First-principles data

crystal & space group & functional & onset of direct absorption at 1 per μm [eV] & calculated onset above band gap [eV] & onset of direct absorption at 10 per μm [eV] & direct absorption at 589 nm [per μm] & efficiency of an ideal solar cell 0.5 μm thick by direct absorption [%] \\
\hline
ClH$_{2}$KS & Pmma, #51 & r2SCAN+rVV10 shifted to the HSE06 gap & 6.08 & 0.41 & 6.75 & 0.00 & 0.0 \\